Experiment gives PdTe (kotulskite, nickeline type, P63/mmc) a density of 9.18 g/cm³.
Task: estimate the rev-vdW-DF2 result for PdTe (R-3m).
Answer: density 8.16 g/cm³, energy above competing phases 104 meV/atom and states at Fermi level 0.59 per eV per atom

Experimentally, Pd4Te (primitive cubic) has a density of 11.4 g/cm³ (pycnometry).
Task: estimate the DFT (r2SCAN) result for Pd4Te (P-421c, #114).
Answer: density 10.70 g/cm³, cohesive energy 3.93 eV/atom and states at Fermi level 0.40 per eV per atom

Q: What does DFT (r2SCAN) give for Pb2ZnSi2O7 (Fddd, #70)?
A: The density is 6.36 g/cm³, the energy above competing phases is 10 meV/atom and the cohesive energy is 5.27 eV/atom.

Q: What does r2SCAN+rVV10 give for Al7Cr3Te14 (P-3, #147)?
A: The density is 4.85 g/cm³, the energy above competing phases is 44 meV/atom, the cohesive energy is 3.48 eV/atom and the states at Fermi level is 0.24 per eV per atom.

Task: estimate the r2SCAN+rVV10 result for FeSn2(CN)6 (P-3, #147).
Answer: density 3.25 g/cm³, energy above competing phases 249 meV/atom and cohesive energy 5.58 eV/atom

Task: estimate the r2SCAN+rVV10 result for Ti2O3F2 (Cmmm, #65).
Answer: density 3.41 g/cm³, energy above competing phases 22 meV/atom and cohesive energy 6.36 eV/atom

Q: What does DFT (r2SCAN) give for Ba2CaO2I2 (I4/mmm, #139)?
A: The density is 5.10 g/cm³, the energy above competing phases is 84 meV/atom and the cohesive energy is 4.65 eV/atom.

Task: estimate the DFT (r2SCAN) result for Nb2TcB2 (P4/mbm, #127).
Answer: density 8.50 g/cm³, energy above competing phases -29 meV/atom, cohesive energy 7.05 eV/atom and states at Fermi level 0.39 per eV per atom